Calculated properties

When the (100) surface of Ti2WSi6 (space group C2/m) (8.1 Å film) is calculated with PW91, the density of states within about 0.2 eV of the Fermi level is 0.468 states/eV per atom. When the (100) surface of ThRh2Si2 (space group I4/mmm, no. 139) (8.1 Å film) is calculated with r2SCAN meta-GGA (remark: doubtful), the density of states within about 0.2 eV of the Fermi level is 0.398 states/eV per atom.